Task: estimate the PET-OMAD-S (machine-learned potential) result for Al2 Cu1 Pt1 (space group P-6m2).
Answer: average volume per atom 14.2 Å³/atom

Task: estimate the r²SCAN result for ordered Na₀.₂₅Li₀.₇₅Cl (space group Pm-3m).
Answer: density 2.133 g/cm^3, avg. NN distance rNN 2.624 Å, a 5.248 Å, average distance from Na to its 6 nearest neighbors 2.624 Å and average distance from Li to its 6 nearest neighbors 2.624 Å